First-principles data

the aqueous cleavage of the Si-O bond of SiF3-OPO(OH)2 (a cluster model of phosphosilicate glass) by HF2⁻, 3 further explicit waters, etchant at 1 mol/L, associative path
functional: LC-ωPBE-D3(BJ)/SMD//B3LYP-D4
remark: this method missed its lab check
G_rel of the reactant complex (RC) at 25 °C, with the infinitely separated reactants set to zero: -14.3 kJ mol⁻¹
ΔG‡(TS1) vs. separated reactants (Si–O formation + H transfer, 25 °C): -8.9 kJ mol⁻¹
ΔG of the first intermediate (adduct) vs. separated reactants at 25 °C: -41.9 kJ mol⁻¹
Gibbs free energy of TS2 (2 H transfers) relative to the separated reactants at 25 °C: -36.0 kJ mol⁻¹
ΔG of the second intermediate vs. separated reactants (adduct, 25 °C): -45.3 kJ mol⁻¹
ΔG of TS3 vs. separated reactants (Si-F bond forming, 3 H transfers, 25 °C): -30.8 kJ mol⁻¹

SiGe oxide etching by OH⁻(aq) (cluster Ge(OH)3-OSiH3, Ge-O bond broken), 3 further explicit waters, etchant at 1 mol/L, associative path
functional: ωB97M-V/C-PCM//B3LYP-D4
remark: this method missed its lab check
G_rel of the reactant complex (RC) at 25 °C, with the infinitely separated reactants set to zero: -14.4 kJ mol⁻¹
ΔG‡(TS1) vs. separated reactants (Ge–O formation + H transfer, 25 °C): 5.1 kJ mol⁻¹
ΔG(separated reactants → intermediate adduct) at 25 °C: -36.8 kJ mol⁻¹
free energy of the second transition state (Ge–O bond breaking) relative to the isolated reactants at 25 °C: -5.0 kJ mol⁻¹
Gibbs free energy change from the separated reactants to the product complex at 25 °C: -24.8 kJ mol⁻¹